Calculated properties

A neutral Sn-on-S antisite (site 4 of 4) in TiSnPt2S8 [P2/m] (24-atom cell) was studied in PBE0, where its theoretical occupied-unoccupied gap equals 0.000 eV.
A neutral Pd-on-Nb antisite (PdNb) (site 2 of 4) in Nb4IrPd3Si4 [#6] (24-atom simulation cell) was studied in mBEEF, where its electronic density of states near the Fermi level (within about 0.4 eV) equals 0.499 states/eV per atom.
Within DFT-PBEsol, Ti10TaNbSb4 [#121] is found to have an average volume per atom of 17.2 Å³/atom.
Within DFT-r2SCAN, a neutral Al-on-Ga antisite in Sc3GaAl2N6 [P-3m1] (48-atom cell, from the pure elements) is found to have an E_f of -2.39 eV.
La4Te3S5 [#3] was studied in DFT-r2SCAN, where its mass per unit volume equals 5.698 g/cm^3, its mean distance to the closest neighbouring atom equals 2.899 Å, its a equals 4.290 Å, its b lattice parameter equals 8.699 Å, its lattice constant c equals 8.580 Å and its cell angle beta (conventional cell) equals 90.13 deg.
A neutral vacant Ir site (VIr) in ZrIrIn5 [#123] (28-atom simulation cell) was studied in DFT-PBEsol, where its electronic density of states near the Fermi level (within about 0.4 eV) equals 0.456 states/eV per atom.
A neutral interstitial O atom (O_i) in Sr2AgGeSi2 [#69] (relative to the pure elements, supercell of 24 atoms) was studied in DFT-r2SCAN, where its E_f equals -3.48 eV.
Within DFT-r2SCAN, hcp Cd [P63/mmc] is found to have an a of 2.984 Å and a lattice constant c of 5.728 Å. Experimentally, it has a = 2.973, c = 5.618 Å (hcp, 300 K).